Compound	Space group	System	Theory	Result
SnZnCa	P63/mmc	(0001)-oriented surface, Ca termination above ZnSn	r²SCAN	work function 2.82 eV
MgCaP2O7	P-1	(101)-oriented surface, 2 O termination above Mg, from the bulk band edges	HSE06	electron affinity 1.50 eV